| crystal | system | theory | greatest force pulling the O back [eV/Å] | rise of the O at the greatest force [Å] | angle of its flight from the normal (as the O comes clear) [degrees] | kinetic energy of its lateral motion (as the O comes clear) [eV] | kinetic energy of the slab (as the O comes clear) [eV] | largest displacement in the slab (as the O comes clear) [Å] |
|---|---|---|---|---|---|---|---|---|
| rearranged form of fluorinated β-Ga2O3(010), with terminal F and bridging F | recoil ejection of O from the surface, PKA: O, 3 O-Ga bonds to the surface, depth 1.75 Å below the highest atom, recoil energy 10.05 eV at polar angle 25° from the outward normal, random unblocked azimuth, 1.37 nm² cell, 0 K, single MD trajectory | r2SCAN molecular dynamics | 5.55 | 1.23 | 12 | 0.03 | 0.80 | 0.54 |